formula & case & method & remark & result \\
\hline
pristine (10-10) facet of β-phase Si3N4 & N atom (bonded to 3 H, and to Si of the surface) of intact adsorbed NH3, adsorbed at an areal density of 0.76/nm² & HSE06 ΔSCF on r²SCAN+rVV10 geometries & its lab check passed, but had no case like this & N 1s BE (vs. E_vac of the adsorbate-free surface, one-point calibration to experiment) 409.08 eV; N 1s core-level shift with respect to the substrate line 5.49 eV \\
AlN(10-10) (clean surface) & surface N atom (bonded to N and 4 Al; 0.9 Å below the adsorbate-free surface's top heavy atom) beside reacted F2 (split into 2 × F (on Al)), adsorbed at an areal density of 1.08/nm² & r²SCAN ΔSCF on r²SCAN+rVV10 geometries & its lab check passed, but had no case like this; other products may be lower & N 1s BE (vs. E_vac of the adsorbate-free surface, one-point calibration to experiment) 401.99 eV; N 1s core-level shift with respect to the substrate line 0.88 eV; initial-state contribution to the substrate-referenced nitrogen 1s binding-energy shift 0.80 eV; N 1s core-level shift from the substrate line (final-state part only) 0.08 eV \\